Compound & Case & Theory & Remark & Result \\
\hline
perovskite SrZrO$_{3}$ with 2 substitutional Nd_Sr and 1 V_Sr in 8 formula units & most stable configuration found, stress-free, Pm symmetry, pseudocubic setting (a ≤ b ≤ c) & PBEsol & not checked against measurements & cell parameter a 4.052 Å; b-axis lattice constant 4.072 Å; unit cell parameter c 4.085 Å; V per formula unit 67.40 Å3; mean angle subtended at a shared anion by adjacent octahedral cations 153.3 deg; largest absolute difference between a cell angle and 90° 0.9 deg \\
TiO$_{2}$:Al (rutile, 2 Al_Ti + 1 V_O in 8 f.u.) & Cm configuration, lowest in energy of those found, (110) film with in-plane lattice 50% of the way from unstrained to SnO$_{2}$-matched, axes in the ideal rutile setting, b ≥ a & LDA & not checked against measurements; the film keeps a shear from its dopants' order & cell parameter a 4.505 Å; b-axis lattice constant 4.505 Å; unit cell parameter c 3.060 Å \\
GaN:Zn,Sn (8.33 and 8.33 cat%, respectively), layered hexagonal structure with the layers fixed flat & 0 GPa, Ga$_{40}$Zn$_{4}$Sn$_{4}$N$_{48}$ quasirandom supercell, single configuration & PBEsol & not checked against measurements & unit-cell parameter a 3.338 Å; c lattice parameter 4.773 Å \\
polar o-phase Hf$_{0.5}$Zr$_{0.5}$O$_{2}$ (Pca2_1) doped with Mg on 3.12% of cation sites, with 1.56% of the O sites vacant for charge compensation and a further 1.56% vacant uncompensated & 0 GPa, Zr$_{16}$Hf$_{15}$MgO$_{62}$ quasirandom supercell, single configuration & LDA & not checked against measurements & unit-cell parameter a 5.172 Å; b lattice parameter 4.997 Å; c lattice parameter 5.021 Å \\
B1-phase AlN with Mg occupying 37.5% and W occupying 12.5% of cation sites & 0 GPa, Al$_{24}$Mg$_{18}$W$_{6}$N$_{48}$ quasirandom supercell, single configuration & r2SCAN & not checked against measurements & unit-cell parameter a 4.202 Å \\
AlN:Zn,Mo (25 and 8.33 cat%, respectively), layered hexagonal structure with the layers fixed flat & 0 GPa, Al$_{32}$Zn$_{12}$Mo$_{4}$N$_{48}$ quasirandom supercell, single configuration & r2SCAN & not checked against measurements; an electronic state is unsure & unit-cell parameter a 3.338 Å; c lattice parameter 4.329 Å \\
polar o-phase Hf$_{0.5}$Zr$_{0.5}$O$_{2}$ (Pca2_1) doped with Sr on 3.12% of cation sites, with 1.56% of the O sites vacant for charge compensation and a further 1.56% vacant uncompensated & 0 GPa, Zr$_{16}$Hf$_{15}$SrO$_{62}$ quasirandom supercell, single configuration & PBEsol & not checked against measurements & unit-cell parameter a 5.233 Å; b lattice parameter 5.047 Å; c lattice parameter 5.083 Å \\
TiO$_{2}$ in the rutile structure with C occupying 1 of the Ti sites in 16 formula units & stress-free, space group Cm, the ideal rutile cell's axes a ≤ b & PBEsol & not checked against measurements & cell parameter a 4.595 Å; b-axis lattice constant 4.618 Å; unit cell parameter c 2.938 Å; V per formula unit 31.17 Å3; largest absolute difference between a cell angle and 90° 0.4 deg \\
cubic zinc-blende GaN with 33.3% of the cations substituted by Ca and 16.7% by Nb & 0 GPa, Ga$_{24}$Ca$_{16}$Nb$_{8}$N$_{48}$ quasirandom supercell, single configuration & PBEsol & not checked against measurements & unit-cell parameter a 4.792 Å \\
polar orthorhombic (Pca21) Hf0.5Zr0.5O2 with La on 6.25% of the cation sites and W on 3.12% of the cation sites & stress-free, one quasi-random Zr15Hf14La2WO64 cell & r2SCAN & not checked against measurements & unit-cell parameter a 5.303 Å; b lattice parameter 5.095 Å; c lattice parameter 5.117 Å \\
AlN:Ca,Hf (8.33 and 8.33 cat%, respectively), layered hexagonal structure with the layers fixed flat & in-plane lattice fixed to that of wurtzite (0001) at 0% biaxial strain, one Al$_{40}$Ca$_{4}$Hf$_{4}$N$_{48}$ special quasirandom structure & r2SCAN & not checked against measurements & unit-cell parameter a 3.207 Å; c lattice parameter 4.560 Å \\
anatase-type TiO$_{2}$ doped with 1 Ti-site Dy and 1 O-site F per 16 formula units & lowest-energy configuration found, zero stress, space group Pm, axes of the ideal anatase cell with a ≤ b & PBEsol & not checked against measurements; functionals give different space groups & cell parameter a 3.774 Å; b-axis lattice constant 3.798 Å; unit cell parameter c 9.784 Å; V per formula unit 35.06 Å3; largest absolute difference between a cell angle and 90° 0.1 deg \\
perovskite BaTiO3 with 3 Nd for Ba and 3 Al for Ti in 8 formula units & one quasi-random cell, stress-free, space group P1, pseudocubic axes a ≤ b ≤ c & r2SCAN+rVV10 & not checked against measurements & cell parameter a 3.891 Å; b-axis lattice constant 3.906 Å; unit cell parameter c 3.912 Å; V per formula unit 59.46 Å3; mean angle subtended at a shared anion by adjacent octahedral cations 174.3 deg \\
rock salt GaN with Zn on 25% of the cation sites and Ge on 25% of the cation sites & stress-free, one quasi-random Ga24Zn12Ge12N48 cell & LDA & not checked against measurements & unit-cell parameter a 4.198 Å \\
Al$_{0.67}$Sc$_{0.33}$N:Ca,Ti (4.17 and 4.17 cat%, respectively), layered hexagonal structure with the layers fixed flat & 0 GPa, Al$_{28}$Sc$_{16}$Ti$_{2}$Ca$_{2}$N$_{48}$ quasirandom supercell, single configuration & PBEsol & not checked against measurements & unit-cell parameter a 3.474 Å; c lattice parameter 4.290 Å \\
h-BN-like Zn$_{0.67}$Mg$_{0.33}$O with 8.33% Ga and 4.17% compensating vacancies on the cation sublattice, constrained to be planar & 0 GPa, Zn$_{26}$Mg$_{16}$Ga$_{4}$O$_{48}$ quasirandom supercell, single configuration & r2SCAN+rVV10 & not checked against measurements & unit-cell parameter a 3.425 Å; c lattice parameter 4.331 Å \\